Simulation summary

Q: What does DFT (r2SCAN) give for Sc2RuAg2 (#139)?
A: The formation energy is -0.4 eV per atom.

Q: What does DFT (r2SCAN) give for Sr3Zn2Si4 (#12)?
A: The absorption of a small sphere in water (400 to 700 nm) is 12 μm²/μm³ and the absorption of a small sphere in water (700 to 1350 nm) is 6.9 μm²/μm³.

Task: estimate the DFT (r2SCAN) result for TiCoGa5 (P4/mmm).
Answer: shear modulus 60.0 GPa, Young's modulus 155 GPa, Poisson ratio 0.29, density 7.24 g/cm³, hydrostatic bulk modulus 122 GPa and universal anisotropy index 0.26

Task: estimate the DFT (r2SCAN) result for Ca2Mg2Pd15 (#166).
Answer: width of hyperbolic range 0.00 eV and mean interband ε2 from 800 to 2500 nm 44

Task: estimate the DFT (r2SCAN) result for Ti4Ir3Cu (#69).
Answer: resistivity times mean free path along worst axis 19.0 ×10⁻¹⁶ Ω m²

Q: What does DFT (r2SCAN) give for Pd3Si (#12)?
A: The nearest neighbours (Pd–Si) is 2.33 Å.

Task: estimate the DFT (r2SCAN) result for HfCuZn (#71).
Answer: colour CIELAB (L*) 81, colour CIELAB (a*) -1, colour CIELAB (b*) 10 and colour CIELAB (C*) 10

Task: estimate the DFT (r2SCAN) result for Ti6Co2N (#14).
Answer: nearest neighbours (Ti–N) 2.05 Å and nearest neighbours (Ti–Co) 2.32 Å